When a (0 0 1)-oriented surface of Tl2WCl4Br2 (C2/m) (11.4 Å slab) is calculated with rev-vdW-DF2 (remark: doubtful: it includes the strain energy of another functional's geometry), the surface energy γ is 0.2 J/m^2.